Computed values

LDA gives NiO [R-3m] (uniaxial ε_[0001] = +2.4%, ε⊥ = 0) a total magnetic moment per atom of 0.00 Bohr magnetons per atom.
PBEsol gives Mn3Co6Ga2Sn [P-3m1] (-2.4% strain applied along the [0001] axis) a total magnetic moment per atom of 1.10 Bohr magnetons per atom.